Simulation summary

| compound | case | functional | remark | segregation energy at the most stable site, relative to the most stable site in bulk Mo (negative = bound) [eV] |
|---|---|---|---|---|
| Ti at the Σ17 (530)[001] symmetric tilt grain boundary in bcc Mo | 1.15 solute atoms per nm² | PBEsol | the same calculation in r2SCAN missed its lab check; the solute's site lies off the boundary plane | 0.11 |